Simulation summary

## HfTaS2Se2 (P3m1), neutral Se vacancy (next to 3 Hf), 24-atom cell, from the pure elements
optB88-vdW results
remark: doubtful: it includes the strain energy of another functional's geometry
energy of formation: 3.60 eV

## K2Sb2STeSe2 (P1, #1)
LDA results
remark: doubtful: it includes the strain energy of another functional's geometry
E_mix (ref. K2Sb2SSe3 and K2Sb2STe3, both P1): -0.559 meV atom⁻¹

## Zr3RhCo2Ga3 (P-62m, #189), (10-10) surface plane, slab thickness = 12.0 Å
HSE06 results
remark: doubtful: it includes the strain energy of another functional's geometry
specific surface energy: 2.26 J m-2

## HfNb2CN2 (I4mm), (110) surface, 11.1 Å film
r2SCAN results
E_vac − EF: 2.87 eV